1. aluminum nitride, complex of beryllium at the aluminum position and hafnium at the aluminum position, charge -1, spin 1/2, about C1 symmetry, nucleus: Al with 4 N at 1.87 to 1.92 Å, 2.97 Å from the atom with the most spin: PBEsol on HSE06 geometries (remark: the isotropic part lacks core polarization) a_iso(²⁷Al) 13.6 MHz, ²⁷Al anisotropic hyperfine constant b (A∥ = a + 2b) 5.24 MHz